Simulation summary

DFT (LDA) gives cubic Al1 As4 B3 (P-43m) (-4.5% biaxial strain in the (001) plane, other dimensions held) (remark: doubtful: it includes the strain energy of another functional's geometry) a strain energy Es of 54.93 meV/atom.